Relaxed structures from a DFT study of the reaction Ta(CH3)3Cl2* → Ta(CH3)2Cl2* + CH3* on Si-terminated TaSi2(10-12) precovered with 6.5 I per nm²

They can include metastable forms and reference structures, such as a clean host or a free molecule. Learned potentials proposed many of the starting structures, and made any amorphous part.

A slab (I10Si60Ta27), relaxed in rev-vdW-DF2 with the first 45 atoms held:
97
Lattice="14.3049 0 0 -4.6427 10.6756 0 0 0 27.5" pbc="T T F"
Si 10.787 1.638 6
Si 6.519 2.264 6.038
Si -0.298 5.197 6
Si 9.74 5.822 6.038
Si 2.923 8.755 6
Si -1.344 9.381 6.038
Si 13.721 0.529 6.488
Si 2.636 4.087 6.488
Si 5.857 7.646 6.488
Ta 8.317 0.564 6.88
Si 4.068 1.101 6.86
Ta 11.538 4.123 6.88
Si 7.289 4.66 6.86
Ta 0.454 7.681 6.88
Si 10.509 8.218 6.86
Ta 0.257 3.004 7.31
Ta 3.478 6.563 7.31
Ta 6.698 10.121 7.31
Ta 1.67 0.107 7.74
Ta 4.891 3.665 7.74
Ta 8.112 7.224 7.74
Si 9.069 3.049 7.759
Si -2.015 6.607 7.759
Si 1.205 10.166 7.759
Si 12.182 1.921 8.132
Si 1.098 5.48 8.132
Si 4.319 9.038 8.132
Si 6.761 2.045 8.581
Si 2.493 2.671 8.62
Si 9.981 5.604 8.581
Si 5.714 6.229 8.62
Si -1.103 9.162 8.581
Si 8.935 9.788 8.62
Si 9.695 0.936 9.069
Si -1.389 4.494 9.069
Si 1.831 8.053 9.069
Si 0.042 1.508 9.442
Si 3.263 5.067 9.442
Si 6.483 8.625 9.442
Ta 4.291 0.971 9.461
Ta 7.512 4.53 9.461
Ta 10.733 8.088 9.461
Ta 10.536 3.411 9.891
Ta -0.548 6.97 9.891
Ta 2.672 10.528 9.891
Ta 11.95 0.517 10.284
Si 5.055 3.464 10.335
Ta 0.871 4.073 10.262
Si 8.262 7.012 10.32
Ta 4.098 7.644 10.348
Si -2.797 10.566 10.33
Si 8.18 2.305 10.682
Si 11.383 5.885 10.678
Si 0.281 9.444 10.681
Si 12.783 3.095 11.137
Si 2.656 2.419 11.233
Si 1.711 6.659 11.205
Si 9.151 9.578 11.215
Si 4.931 10.252 11.155
Si 5.855 6.013 11.351
Si 5.685 1.329 11.715
Si 8.878 4.934 11.744
Si -2.215 8.461 11.747
Ta 0.239 1.436 11.975
Ta 3.419 4.937 12.029
Ta 6.775 8.571 11.956
Si 10.41 1.893 12.087
Si 2.409 9.013 12.085
Si -0.722 5.437 12.163
Ta 3.368 0.208 12.43
Ta 6.593 3.727 12.401
Ta 9.738 7.368 12.403
Ta 7.974 0.92 12.825
Ta 11.171 4.413 12.763
Ta 0.025 7.984 12.801
Si 12.213 0.414 12.892
Si 1.038 3.799 12.881
Si 4.498 8.356 13.015
Si 4.165 2.76 13.108
Si -3.66 9.965 13.123
Si 7.428 6.332 13.275
Si -2.314 6.694 13.541
Si 9.039 3.25 13.568
Si 1.133 10.2 13.72
Si 12.922 2.764 13.762
Si 1.343 5.981 13.823
Si 5.448 10.384 13.968
I 4.022 6.303 14.568
I 9.472 8.801 15.035
I 3.123 1.458 15.119
I 6.813 2.49 15.096
I -1.209 7.912 15.469
I 7.447 6.081 15.849
I 13.171 1.925 16.149
I 1.086 5.016 16.22
I 1.788 9.688 16.168
I 5.788 9.781 16.385
